Simulation summary

1. GaAl2N3 in Cm, neutral Ga vacancy (site 1 of 2), 36-atom cell, from the pure elements: MACE-MPA-0+D3(BJ) (machine-learned potential) defect formation energy 6.81 eV